## Rh5Si3 [Pbam]
DFT-r2SCAN results
G: 81.5 GPa
E-modulus: 216 GPa
Poisson's ratio: 0.33
ρ: 9.41 g/cm^3
bulk modulus −V(∂P/∂V): 196 GPa
elastic anisotropy index Aᵁ: 0.85
measured: density 9.47 g/cm³ (Rh5Ge3 type)

## Sc3Al4 [Immm]
DFT-r2SCAN results
G: 62.8 GPa
E-modulus: 151 GPa
Poisson's ratio: 0.20
ρ: 2.99 g/cm^3
bulk modulus −V(∂P/∂V): 81.7 GPa
elastic anisotropy index Aᵁ: 0.42